DFT results

Within r2SCAN, Ti$_2$Mn$_2$Ir$_2$GaAl (space group C222, no. 21) is found to have a size of the Ir NMR quadrupolar coupling C$_Q$ of 49.3 MHz and a highest Ir NQR frequency of 25.3 MHz. BaHgMnCl4 (space group P2_1/m) was studied in r2SCAN+U+rVV10, where its size of the Hg NMR quadrupolar coupling C$_Q$ equals 28.1 MHz and its highest Hg NQR frequency equals 15.2 MHz. MgZr2Au (space group P4mm) was studied in r2SCAN, where its size of the Au NMR quadrupolar coupling C$_Q$ equals 97.5 MHz and its highest Au NQR frequency equals 48.7 MHz. Within r2SCAN, WPt$_2$Au (space group P4/mmm, no. 123) is found to have a size of the Au NMR quadrupolar coupling C$_Q$ of 149 MHz and a highest Au NQR frequency of 74.5 MHz.